{"compound": "tetragonal Mg₅AuGa₄", "space_group": "P4/mmm, tetragonal", "method": "DFT-r2SCAN", "energy width ΔE of the hyperbolic window [eV]": 0.00, "average interband dielectric loss factor ε″ over the 800–2500 nm band": 32}
{"compound": "Y2Zn5Ga", "space_group": "Cmcm", "method": "DFT-r2SCAN", "energy width ΔE of the hyperbolic window [eV]": 0.00, "average interband dielectric loss factor ε″ over the 800–2500 nm band": 43}
{"compound": "tetragonal SrMg₂AuZn", "space_group": "I4mm, tetragonal", "method": "DFT-r2SCAN", "energy width ΔE of the hyperbolic window [eV]": 0.00, "average interband dielectric loss factor ε″ over the 800–2500 nm band": 29}
{"compound": "tetragonal Ni₂RuPt", "space_group": "P4/mmm, tetragonal", "method": "DFT-r2SCAN", "energy width ΔE of the hyperbolic window [eV]": 0.00, "average interband dielectric loss factor ε″ over the 800–2500 nm band": 105}
{"compound": "HfPdAg", "space_group": "I4mm", "method": "DFT-r2SCAN", "energy width ΔE of the hyperbolic window [eV]": 0.00, "average interband dielectric loss factor ε″ over the 800–2500 nm band": 12}
{"compound": "tetragonal GaSnS₂", "space_group": "I4/mcm, tetragonal", "method": "DFT-r2SCAN", "energy width ΔE of the hyperbolic window [eV]": 1.06, "average interband dielectric loss factor ε″ over the 800–2500 nm band": 5.3}
{"compound": "tetragonal Zr₂AuIn", "space_group": "P4/mmm, tetragonal", "method": "DFT-r2SCAN", "energy width ΔE of the hyperbolic window [eV]": 0.00, "average interband dielectric loss factor ε″ over the 800–2500 nm band": 37}
{"compound": "Y2Pt4AgGa3", "space_group": "P-4m2", "method": "DFT-r2SCAN", "energy width ΔE of the hyperbolic window [eV]": 0.00, "average interband dielectric loss factor ε″ over the 800–2500 nm band": 41}
{"compound": "Pt2InBi2", "space_group": "P21/m", "method": "DFT-r2SCAN", "energy width ΔE of the hyperbolic window [eV]": 0.00, "average interband dielectric loss factor ε″ over the 800–2500 nm band": 47}
{"compound": "monoclinic Pd₃Bi₂Se", "space_group": "C2/c, monoclinic", "method": "DFT-r2SCAN", "energy width ΔE of the hyperbolic window [eV]": 0.00, "average interband dielectric loss factor ε″ over the 800–2500 nm band": 62}
{"compound": "orthorhombic Mg₂TiRh₂", "space_group": "Cmmm, orthorhombic", "method": "DFT-r2SCAN", "energy width ΔE of the hyperbolic window [eV]": 0.00, "average interband dielectric loss factor ε″ over the 800–2500 nm band": 40}
{"compound": "Fe5Ga3", "space_group": "Cmmm", "method": "DFT-r2SCAN", "energy width ΔE of the hyperbolic window [eV]": 0.00, "average interband dielectric loss factor ε″ over the 800–2500 nm band": 35}
{"compound": "orthorhombic Ba₃Pd₂Au₂Ge₄", "space_group": "Immm, orthorhombic", "method": "DFT-r2SCAN", "energy width ΔE of the hyperbolic window [eV]": 0.00, "average interband dielectric loss factor ε″ over the 800–2500 nm band": 24}
{"compound": "rhombohedral Cs₂Cu₂IrO₆", "space_group": "R3̄m, rhombohedral", "method": "r²SCAN+U", "energy width ΔE of the hyperbolic window [eV]": 0.90, "average interband dielectric loss factor ε″ over the 800–2500 nm band": 20}
{"compound": "tetragonal Sc₂Rh₅AgB₂", "space_group": "P4/mbm, tetragonal", "method": "DFT-r2SCAN", "energy width ΔE of the hyperbolic window [eV]": 0.00, "average interband dielectric loss factor ε″ over the 800–2500 nm band": 27}
{"compound": "hexagonal SrNiSb", "space_group": "P6̄m2, hexagonal", "method": "r²SCAN+rVV10", "energy width ΔE of the hyperbolic window [eV]": 0.34, "average interband dielectric loss factor ε″ over the 800–2500 nm band": 13}
{"compound": "tetragonal PtAu₈", "space_group": "I4/mmm, tetragonal", "method": "DFT-r2SCAN", "energy width ΔE of the hyperbolic window [eV]": 0.00, "average interband dielectric loss factor ε″ over the 800–2500 nm band": 31}
{"compound": "Sr2Ag5Al5", "space_group": "Amm2", "method": "DFT-r2SCAN", "energy width ΔE of the hyperbolic window [eV]": 0.00, "average interband dielectric loss factor ε″ over the 800–2500 nm band": 37}
{"compound": "tetragonal Ca₃NbPd₁₂", "space_group": "P4/mmm, tetragonal", "method": "DFT-r2SCAN", "energy width ΔE of the hyperbolic window [eV]": 0.00, "average interband dielectric loss factor ε″ over the 800–2500 nm band": 33}
{"compound": "Ca2Cu3Zn4Al", "space_group": "P-4m2", "method": "DFT-r2SCAN", "energy width ΔE of the hyperbolic window [eV]": 0.00, "average interband dielectric loss factor ε″ over the 800–2500 nm band": 41}
{"compound": "tetragonal LaYMg₂", "space_group": "P4/mmm, tetragonal", "method": "DFT-r2SCAN", "energy width ΔE of the hyperbolic window [eV]": 0.00, "average interband dielectric loss factor ε″ over the 800–2500 nm band": 35}
{"compound": "rhombohedral Hf₂C", "space_group": "R3̄m, rhombohedral", "method": "DFT-r2SCAN", "energy width ΔE of the hyperbolic window [eV]": 0.00, "average interband dielectric loss factor ε″ over the 800–2500 nm band": 23}
{"compound": "monoclinic Zr₃CoAu", "space_group": "C2/m, monoclinic", "method": "DFT-r2SCAN", "energy width ΔE of the hyperbolic window [eV]": 0.00, "average interband dielectric loss factor ε″ over the 800–2500 nm band": 50}
{"compound": "rhombohedral BaAu₂Zn", "space_group": "R3̄m, rhombohedral", "method": "DFT-r2SCAN", "energy width ΔE of the hyperbolic window [eV]": 0.00, "average interband dielectric loss factor ε″ over the 800–2500 nm band": 27}
{"compound": "hexagonal LaPt₃Ga₂", "space_group": "P6/mmm, hexagonal", "method": "DFT-r2SCAN", "energy width ΔE of the hyperbolic window [eV]": 0.00, "average interband dielectric loss factor ε″ over the 800–2500 nm band": 29}
{"compound": "NiRhO4", "space_group": "P2/m", "method": "r²SCAN+U", "energy width ΔE of the hyperbolic window [eV]": 0.00, "average interband dielectric loss factor ε″ over the 800–2500 nm band": 20}
{"compound": "tetragonal Y₅InSn₂", "space_group": "I4/mcm, tetragonal", "method": "DFT-r2SCAN", "energy width ΔE of the hyperbolic window [eV]": 0.00, "average interband dielectric loss factor ε″ over the 800–2500 nm band": 30}
{"compound": "tetragonal Sc₅PtAg₄", "space_group": "P4/mmm, tetragonal", "method": "DFT-r2SCAN", "energy width ΔE of the hyperbolic window [eV]": 0.00, "average interband dielectric loss factor ε″ over the 800–2500 nm band": 15}
{"compound": "LuNiC2", "space_group": "Amm2", "method": "DFT-r2SCAN", "energy width ΔE of the hyperbolic window [eV]": 0.78, "average interband dielectric loss factor ε″ over the 800–2500 nm band": 6.3}
{"compound": "Nb2VMo3", "space_group": "P4/mmm", "method": "DFT-r2SCAN", "energy width ΔE of the hyperbolic window [eV]": 0.00, "average interband dielectric loss factor ε″ over the 800–2500 nm band": 35}
{"compound": "Ca3Pt2Ga9", "space_group": "Immm", "method": "DFT-r2SCAN", "energy width ΔE of the hyperbolic window [eV]": 0.00, "average interband dielectric loss factor ε″ over the 800–2500 nm band": 42}
{"compound": "rhombohedral Pd₃Zn₃Si", "space_group": "R3̄m, rhombohedral", "method": "DFT-r2SCAN", "energy width ΔE of the hyperbolic window [eV]": 0.00, "average interband dielectric loss factor ε″ over the 800–2500 nm band": 41}